| Formula | Case | Method | Remark | net spin magnetic moment per cell [Bohr magnetons] | Largest on-site spin moment [Bohr magnetons] |
|---|---|---|---|---|---|
| wurtz-stannite Cu2CdSiS4 | substitutional Gd on the Cd site, substituted fraction x = 1/4 | PBE0 | doubtful | 7.75 | 7.076 |